Computed values

an orthorhombic (Pca2_1) Hf0.5Zr0.5O2(111) ferroelectric capacitor with Ru(0001) electrodes at zero bias (6 cation planes thick, ordered alloy, hcp Ru strained to fit the film, abrupt single-domain model, polarization counted from cubic fluorite, with Mo in place of all the outermost cations and 1 O added for each outermost cation at its top interface, polarized away from the top interface, at the interface that the polarization points toward) was studied in r2SCAN+rVV10 (remark: not checked against measurements), where its number of contacts per unit area between film Hf and electrode Ru atoms equals 13.3 per nm², its shortest distance from a film hafnium atom to an electrode ruthenium atom equals 3.02 Å and its mean separation of film Hf and electrode Ru atoms in contact across the interface equals 3.33 Å.